1. GeSi3 (I-42d), +3% uniaxial strain along [100], other dimensions held: MACE-MPA-0 (machine-learned potential) energy relative to the unstrained cell 7.155 meV/atom, uniaxial stress, positive in tension 3.615 GPa